In-Ga-Zn oxide (amorphous, 3:2:1 metal atomic ratio), O atom (bonded to 1 In and 2 Ga at 1.83 to 2.10 Å), defect-free, quenched sample 4; HSE06 on r2SCAN geometries (remark: such values missed their lab check; a learned potential made the glass); C_Q(¹⁷O) 5.03 MHz
2H-MoTe2 (P63/mmc) with a substitutional S_Te density of 5.4×10²⁰ cm⁻³ (2.08% of the Te sublattice), bulk layered crystal, periodic array of neutral dopants, at the undoped r2SCAN+rVV10 lattice, no spin-orbit coupling; HSE06 on r2SCAN+rVV10 geometries (remark: not checked against measurements); E_K − E_c in the undoped host 0.176 eV; doping-induced change in the K conduction-valley energy relative to the CBM -0.036 eV; energy separation of the K valence valley below the VBM in the pristine host 0.052 eV; change in the K-point valence valley depth below the VBM due to doping 0.030 eV
amorphous In-Zn oxide (In:Zn = 1:5), O atom (neighbours Zn at 1.91 Å (which has 4 O), Zn at 2.00 Å (4 O), Zn at 2.01 Å (4 O), Zn at 2.05 Å (4 O)), defect-free, quenched sample 2, 1 eV broadening, energy scale calibrated to ZnO's measured peak; r2SCAN with half a core hole (remark: not checked against measurements; a learned potential made the glass); cross section at the 1st of 3 maxima in the O K-edge NEXAFS spectrum 1.09 Mb; σ_peak (O K-edge, 2nd of 3 peaks) 1.07 Mb; peak absorption cross section σ_peak at the oxygen K edge (3rd peak out of 3) 0.64 Mb
In and La co-doped wurtzite AlN (12.5% and 12.5% of cation sites, respectively), stress-free, one quasi-random Al36In6La6N48 cell, uniform polarization reversal through the layered hexagonal structure; HSE06 on r2SCAN+rVV10 geometries (remark: not checked against measurements); polarization reversal barrier 303.0 meV per formula unit
magnesium oxide, Fe on the Mg site (Fe_Mg), net spin 5 μB at charge +1 and 4 μB at charge 0; r2SCAN meta-GGA (remark: the carrier changes its orbital on the way; from an extrapolated curve; such barriers missed their lab check, and real ones can be far lower); classical electron capture barrier at charge +1 from the configuration coordinate diagram 0.90 eV
La-doped HfO2/SiO2/Si(001), O vacancy with added H (charge +3; 2.2 Å into the amorphous HfO2 from the SiO2/HfO2 interface nearest the channel's upper face; nearest its centre are H at 0.0 Å, O at 1.0 Å and O at 1.6 Å) in a stack; PBEsol on HSE06 geometries (remark: atoms' shifts narrowly missed their lab check; one small model of the interface; includes a wider rearrangement of the stack; atoms move off their sites; the passivant doesn't stay bonded at the defect); defect-induced initial-state O 1s core-level shift for one atom 3.2 Å from the defect center 0.93 eV; defect-induced initial-state O 1s core-level shift for one atom 3.3 Å from the defect center 1.03 eV; defect-induced O 1s XPS binding energy shift in the initial-state approximation for the one atom of the lower-valued of 2 types located 3.8 Å from the center of the defect 0.14 eV; defect-induced ΔE_B(O 1s) (initial state, one atom 3.8 Å from the defect center, higher of 2 distinct values there) 0.23 eV
gaseous HfCl2Br2, name: dibromodichlorohafnium; binary-encounter-Bethe (BEB) theory on G0W0 levels//ωB97X-D3(BJ) (remark: not checked against measurements); total ionization cross section at an incident electron energy of 12 eV 0.233 Å²; total ionization cross section at an incident electron energy of 15 eV 3.08 Å²; total ionization cross section at an incident electron energy of 20 eV 8.07 Å²; total ionization cross section at an incident electron energy of 30 eV 14.1 Å²; total ionization cross section at an incident electron energy of 50 eV 18.3 Å²; total ionization cross section at an incident electron energy of 70 eV 18.8 Å²
hydroxylated monoclinic HfO2(001) (bridging OH density 7.6 nm⁻²), band of the bend of OH bonded to two Hf (the 3rd highest in wavenumber of 5 such; one mode per cell) at the reacting site after the step O-H* + (O)2HfCl2* → (O)3HfCl* + HCl (earlier: HfCl4 binds at O-H and loses Cl as HCl, then the grafted group loses Cl as HCl to another O-H; one surface proton had also moved), 1.1 nm² cell; rev-vdW-DF2 (remark: such values missed their lab check in r2SCAN+rVV10; the product may have lower forms); wave number (harmonic) 943 cm-1
B4C4Nb7 (Immm, #71), r2SCAN structure, axes a < b < c; r2SCAN + Boltzmann transport with a constant relaxation time (remark: this method missed its lab check on Hall coefficients for a constant mean free path; so anisotropic that a polycrystal's value can lie far from the mean); low-field Hall coefficient R_0 for H ∥ a at T = 295 K -5.86 ×10⁻¹⁰ m³/C; ordinary low-field Hall coefficient R_H for B ∥ b at 295 K (negative for electrons) -6.21 ×10⁻¹⁰ m³/C; ordinary part of the weak-field Hall coefficient at 295 K for H//c (R_H < 0 if electron-like) -4.36 ×10⁻¹⁰ m³/C; orientation-averaged normal Hall coefficient at 295 K (low field, negative for n-type conduction) -5.48 ×10⁻¹⁰ m³/C
zinc-blende GaP (F-43m), Te on P's site; DD-RSH-CAM (remark: this method missed its lab check); highest stable charge state 1 e; q_min (lowest stable charge state) 0.00 e
the reaction Al(dmap)(CH3)* → Al(dmap)* + CH3* on Al/Cu-terminated θ-CuAl2(101), dmap: 1-dimethylamino-2-propoxide; harmonic transition-state theory on optB88-vdW//rev-vdW-DF2 (remark: the same calculation in rev-vdW-DF2 missed its lab check on barriers); log10(k_1/s⁻¹), forward step, T = 200 °C 1.4; log10(k_1/s⁻¹), forward step, T = 300 °C 3.3; log10(k_1/s⁻¹), forward step, T = 400 °C 4.6; log10 k_b (s⁻¹ per site, unit coverages) at 300 °C 5.4
cubic diamond (carbon), Pt substitutional (Pt_C), charge -1, spin 3/2, about Td symmetry, nucleus: C with 4 C at 1.52 to 1.54 Å, 5.06 Å from the atom with the most spin, mean of 12 alike; r2SCAN on HSE06 geometries; net unpaired spin inside the atomic Voronoi polyhedron 0.007 electrons
titanium disilicide (Cmcm, #63), Os impurity, rich limits set by the pure elements or spontaneous vacancies, ignoring other compounds; RPBE on r2SCAN geometries (remark: not checked against measurements); Ti-rich equilibrium activation enthalpy of interstitial diffusion, with its most stable site as the zero of energy 4.82 eV; Si-rich equilibrium activation enthalpy of interstitial diffusion, with its most stable site as the zero of energy 4.14 eV
cobalt segregated at the Ir(111)∥Ti(0001) coincidence interface, one solute atom per 1.02 nm², matched at 16:13 surface cells, rotated by 13.9°, Ti strained by 2.7% and 2.7%; r2SCAN meta-GGA (remark: this method missed its lab check; an idealized interface, with no sites tried inside the Ti; the interface's composition is only metastable; a lower structure may exist; the conductor would break within itself first); ΔW_sep per solute atom (Rice-Wang), solute on the Ir fracture surface, negative for embrittlement -0.17 eV; ΔW_sep (solute on the Ir fracture surface) -0.03 J m-2
the gas-phase ligand exchange TiHCpCl2 + SiH4 → TiH2CpCl + SiH3Cl; ωB97X-D3(BJ); Ti–H internuclear separation for the new bond in the first-listed product 1.68 angstrom; BO_Mayer(Ti–H) of the new bond in product 1 0.94; Hirshfeld atomic charge of titanium in product 1 0.34 e; new Si–Cl bond length in the second product 2.05 angstrom; Mayer bond order of the new Si-Cl bond in the second product 1.13; net charge on Si in the second product from Hirshfeld population analysis 0.34 e
the aqueous cleavage of the Hf-N bond of Hf(OH)3-NHHf(OH)3 (a cluster model of the oxidised surface of a nitride of Hf) by HF2⁻, 3 further explicit waters, etchant at 1 mol/L, a path on which the metal first binds the new group; LC-ωPBE-D3(BJ)/SMD//B3LYP-D4 (remark: this method missed its lab check; no saddle was found, so a constrained structure stands in for it; includes the metal's uptake of water; the metal may hold too few waters; forms with a further bridge, which can be much lower, were left out); Gibbs free energy change from the isolated reactants to transition state 3 (hafnium–nitrogen bond scission) at 25 °C -176.9 kJ/mol
uncovered (0001) face of cobalt, Cl atom (bonded to 3 Co of the surface) of the adsorbed product of the step SiCl4 → SiCl3* + Cl*, coverage 1.19 per nm²; RPBE ΔSCF on r2SCAN+rVV10 geometries (remark: not checked against measurements; the product may have lower forms); BE(Cl 2p3/2) + Φ(adsorbate-free surface) − BE(Cl 2p3/2, Cl bonded to Si in SiCl4 gas) -3.18 eV
yttrium-doped HfO2 in the polar Pca2_1 phase, Y on 6.25% of cation sites with compensating V_O on 1.56% of O sites, (001) film at +1% biaxial strain, one quasi-random Hf30Y2O63 cell, uniform polarization reversal through the tetragonal structure; GGA-PBEsol (remark: the same calculation in r2SCAN+rVV10 missed its lab check; the tetragonal structure is no minimum here, so the path may pass by others; real films switch at far lower fields); E_c,int from the path's maximum slope, forward direction 13.7 MV/cm; intrinsic E_c from the steepest slope of the path (backward) 12.2 MV/cm
4H-silicon carbide, B on the Si site complexed with Sc on the Si site (B_Si–Sc_Si), 4H polytype, charge -1, Cs symmetry, local vibrational mode: the 4th highest of 4, mostly of atoms other than the defect's B, in a phonon gap; r2SCAN meta-GGA; mode KE fraction on one C (1.69 Å from defect B) 0.30; mode KE fraction on one C (1.84 Å from defect B) 0.18; fractional contribution to the mode kinetic energy from a C atom in the neighbourhood of the defect 0.16; fraction of the mode's kinetic energy localized on the defect's B atom 0.07
Si–O bond cleavage in SiF3-OHf(OH)3 (hafnium silicate cluster model) by HF in aqueous solution, 3 further explicit waters, etchant at 1 mol/L, associative path; r2SCAN-D4/SMD//B3LYP-D4 (remark: this method missed its lab check; the change with temperature is unreliable; the metal has fewer neighbors than in many solids, so may react far more easily than its film; the metal may hold too few waters; forms with a further bridge, which can be much lower, were left out); log10 of the Eyring rate constant per bond (s⁻¹) at 80 °C and 1 M etchant 7.2
ditungsten carbide (P-31m, #162), Nb on the W site (Nb_W); optB86b-vdW on r2SCAN geometries (remark: not checked against measurements); solution energy of Nb relative to bulk Nb and bulk W -1.01 eV
In-Ga-Zn oxide (amorphous, 2:3:1 metal atomic ratio), O atom (bonded to 1 In and 2 Ga; 2.79 Å from the defect) at an O vacancy (charge 0; the missing O was bonded to 2 In and 2 Ga; nearest metals Ga at 1.7 Å, In at 1.9 Å, Ga at 2.6 Å, In at 2.7 Å and Ga at 3.6 Å); r2SCAN meta-GGA (remark: not checked against measurements; a learned potential made the glass; with the core hole its sign may differ); initial-state O 1s core-level binding energy shift relative to the O average in the defect-free film 0.38 eV; initial-state chemical shift of the O 1s XPS binding energy from the same atom's defect-free value 0.05 eV
InGaZnO4 in the amorphous phase, O atom (bonded to 1 In, 1 Ga and 1 Zn; 2.69 Å from the defect) at an O vacancy holding one H (charge -1; as H on metal; the missing O was bonded to 2 In and 1 Zn; nearest metals In at 1.8 Å, In at 1.9 Å, Zn at 2.2 Å, Ga at 2.8 Å and Ga at 3.0 Å); HSE06 on r2SCAN geometries (remark: such values missed their lab check; a learned potential made the glass; the structure isn't a minimum in HSE06; it may ionize in a larger cell; metals trap two of the electrons, and in HSE06 such forms are almost never as stable as charge +1); C_Q(¹⁷O) 4.11 MHz
α-cristobalite SiO2(101) with 4.9 single silanols per nm², etch step (*NH)SiF2(CH3) + HCl(g) → *NH2 + SiClF2(CH3)(g) (HCl breaking the last Si-N back bond), 1.63 nm² cell; HSE06-D3(BJ)//r2SCAN+rVV10 with a CCSD(T) cluster correction (remark: r2SCAN+rVV10 missed its lab check on barriers; a higher saddle may lie on the way; the saddle covers only a later part of the step; the saddle covers only part of the step); reverse barrier from the adsorbed products 0.62 eV